Calculated properties

HSE12s gives the (001) Ir<sub>2</sub>NiO<sub>6</sub> surface (No. 136) (18.5-Å-thick slab) (remark: doubtful: it includes the strain energy of another functional's geometry) a surface energy of 1.54 J/m^2. r2SCAN predicts that Au incorporated on the Ag sublattice (Au<sub>Ag</sub>) in Ti<sub>4</sub>AgC<sub>3</sub> (No. 194) (dopant: Au, 25%) has a mean density of states in a window of roughly ±0.4 eV centred on E<sub>F</sub> of 0.423 states/eV per atom. HISS+SOC predicts that the (11-20) Ba<sub>2</sub>SnTe<sub>3</sub> surface (No. 164) (4.8-Å-thick slab) has an ionisation energy of 4.52 eV. PBEsol+DMFT gives a neutral N-site vacancy (V<sub>N</sub>) (next to 4 Hf and 2 Zr) in Hf<sub>2</sub>ZrNbN<sub>4</sub> (No. 123) (32-atom simulation cell) a largest lasting magnetic moment of any d shell in the paramagnetic regime of 0.148 Bohr magnetons and a max. d-shell μ<sub>inst</sub> of 1.614 Bohr magnetons.